Simulation summary

[r2SCAN+rVV10] P-3m1 Ta2C(01-11) on Pm-3m ZrRu(110): work of separation per unit area = 3.85 J/m², closest atomic contact across the interface = 2.18 Å, work function difference (Ta2C minus ZrRu) = 0.253 eV
[r2SCAN+rVV10] rhodium(110) [Fm-3m] deposited on TiRu(110) [Pm-3m]: work of separation per unit area = 5.05 J/m², closest atomic contact across the interface = 2.39 Å, work function difference (Rh minus TiRu) = -0.0236 eV
[r2SCAN+rVV10] sodium chloride (100) [Fm-3m] deposited on RbO(011) [Immm]: work of separation per unit area = 0.206 J/m², closest atomic contact across the interface = 2.30 Å, interface dipole Δ = 0.982 eV
[r2SCAN+rVV10] P4/mbm RbAlF4(001) on Pnma Ca2Ge(001): work of separation per unit area = 0.136 J/m², closest atomic contact across the interface = 3.46 Å, interface dipole Δ = -1.02 eV
[r2SCAN+rVV10] lithium chloride (100) [Fm-3m] deposited on lithium zinc nitride (100) [F-43m], lattice match 3: work of separation per unit area = 0.459 J/m², closest atomic contact across the interface = 1.85 Å, interface dipole Δ = -0.672 eV
[r2SCAN+rVV10] Pmc21 ScAlN2(100) [wurtzite (11-20)] on F-43m CdTe(110): work of separation per unit area = 0.732 J/m², closest atomic contact across the interface = 2.18 Å, interface dipole Δ = -1.76 eV
[r2SCAN+rVV10] copper(110) [Fm-3m] deposited on alumina(01-12) [R-3c] (remark: this method failed a lab check: work of separation): work of separation per unit area = 1.28 J/m²
[r2SCAN+rVV10] pentatungsten trisilicide (100) [I4/mcm] deposited on carbon(100) [Fd-3m], lattice match 2 (remark: this method failed a lab check: work of separation): work of separation per unit area = 2.67 J/m²
[r2SCAN+rVV10] gallium nitride (11-20) [P63mc] deposited on InGaN2(010) [Pmc21] [wurtzite (10-10)]: work of separation per unit area = 1.98 J/m², closest atomic contact across the interface = 1.54 Å, interface dipole Δ = -0.269 eV
[r2SCAN+rVV10] Pnma NiSi(011) on C2/m NbSb2(001), fit 3: work of separation per unit area = 2.81 J/m², closest atomic contact across the interface = 2.48 Å, work function difference (NiSi minus NbSb2) = 1.05 eV
[r2SCAN+rVV10] Mn5Ge3(0001) [P63/mcm] deposited on indium nitride (0001)A [P63mc] (remark: this method failed a lab check: work of separation): work of separation per unit area = 2.67 J/m²
[r2SCAN+rVV10] lanthanum zirconate (110) [Fd-3m] deposited on MgSe2(110) [Pa-3]: work of separation per unit area = 0.796 J/m², closest atomic contact across the interface = 1.90 Å, interface dipole Δ = -1.30 eV